In5N4P in R3m, -2.25% uniaxial strain along [0001], other dimensions held
functional: PET-OMat-S (machine-learned potential)
lowest zone-center optical phonon frequency (negative if imaginary): 36.25 1/cm

tetragonal CdCu2Sr2O2Se2 in I4/mmm, #139
functional: DFT-r2SCAN
lowest zone-center optical phonon frequency (negative if imaginary): -26.56 1/cm